Ta-for-Mo substitution in amorphous MoN, arithmetic mean over sites | r2SCAN meta-GGA (remark: not checked against measurements; a learned potential made the glass; only 2 sites gave a value; sites were chosen for an easy hop of the host's atom) | binding energy of the solute–V_Mo pair at neighbouring sites (positive = bound): 0.34 eV | vacancy-hop activation energy relative to Mo self-diffusion (migration barrier difference minus binding energy): -0.64 eV
Heusler Pd2HfAl | DFT (PBEsol) (remark: the lattice has imaginary phonons at 295 K in one or more functionals) | lattice constant a: 6.355 Å; vs experiment: a = 6.376 Å (L2_1 Heusler, polycrystal, powder XRD)
gaseous CuCl(PMe3), name: chloro(trimethylphosphine)copper | r2SCAN-D4//ωB97X-D3(BJ) (remark: not checked against measurements; the ion is at best metastable; a dipole-bound anion wouldn't show in this basis) | adiabatic EA: -0.49 eV
β-Si3N4(0001) with 6.0 NH2 and 6.0 NH per nm², band of the scissor of NH2 bonded to Si (6 modes per cell) at the reacting site after the step N-MoF5* + NH3 → N-MoF4(NH2)* + HF (earlier: MoF6 binds at N-H and loses F as HF; one surface proton had also moved), 1.5 nm² cell | r2SCAN+rVV10 (remark: not checked against measurements; the product may have lower forms) | out-of-plane IR intensity per cell: 120 km/mol